Simulation summary

NbVO5 (space group Ama2, #40) (+3.6% biaxial strain in the (001) plane) was studied in r2SCAN+D3(BJ)-ATM, where its calculated Eg equals 2.39 eV.
Within HSE06, LuO2 (space group C2/m, #12) is found to have a calculated Eg of 5.92 eV.
Within LDA, HfMoSi (space group Ima2, #46) is found to have a calculated Eg of 0.00 eV.
Within DD-r2SCANH, TaSe2H (space group Cm, #8) is found to have a calculated Eg of 2.50 eV.
Within rev-vdW-DF2, KPtO6I (space group P312, #149) (+1.5% biaxial strain in the (11-20) plane) is found to have a calculated Eg of 2.09 eV.
Within AM05, YSc2AlN4 (space group R-3m, #166) (+0.8% biaxial strain in the (10-10) plane) (remark: doubtful: the gap is so narrow that the bands may be crossed or inverted) is found to have a calculated Eg of 0.11 eV.
Within HSE12s, Hf2CSn MAX phase (space group P63/mmc) (+6.75% shear strain between [1-100] and [0001]) is found to have a calculated Eg of 0.00 eV.
Within HSEsol+SOC, ordered SrRu2GeAs0.5P0.5 (space group Amm2, #38) (+2% biaxial strain in the (100) plane, other dimensions held) is found to have a calculated Eg of 0.00 eV.